DFT results

According to DFT (r2SCAN), a (10-11) slab of Li2B10H10 (P6422) (H (out of BH4) termination above a half-occupied layer of H, B, LiH, BH3 (out of BH4) and B) has an occupied surface-state energy relative to the VBM of 0.29 eV and a mean tensile surface stress (τ_11 + τ_22)/2 of 0.0 N/m. At the DFT (r2SCAN) level, a (01-12) slab of alpha-GaF3 (a half-occupied layer of F termination above F and Ga) shows an occupied surface-state energy relative to the VBM of 1.96 eV and a mean tensile surface stress (τ_11 + τ_22)/2 of 0.3 N/m. According to DFT (r2SCAN), a (001) slab of CaAsO3 (P-1) (AsO2 termination above As) has an occupied surface-state energy relative to the VBM of 0.35 eV and a mean tensile surface stress (τ_11 + τ_22)/2 of 1.0 N/m. At the DFT (r2SCAN) level, a (001) slab of YSnF7 (P21) (F termination above 2 F) shows an occupied surface-state energy relative to the VBM of 0.44 eV and a mean tensile surface stress (τ_11 + τ_22)/2 of 1.6 N/m.